Computed values

Crystal, Symmetry, Theory, Result
NiCo16FeS16, P4/mmm, r²SCAN, partial DOS of Ni 3d states at EF per eV and Ni atom 0.24; partial DOS of Co 3d states at EF per eV and Co atom 0.47; partial DOS of Fe 3d states at EF per eV and Fe atom 0.096; partial DOS of S 3p states at EF per eV and S atom 0.10
Y6BiAs2Te3, C2/m, r²SCAN+rVV10, R(450 nm) 32 %; R(550 nm) 27 %; R(633 nm) 26 %; R(650 nm) 26 %
La12Ni6In, Im-3, r²SCAN, average Bader charge of La 0.88 e; average Bader charge of Ni -1.37 e; average Bader charge of In -1.82 e
InRh4Ta3, Pmma, r²SCAN, ρλ along the worst axis 26.2 ×10⁻¹⁶ Ω m²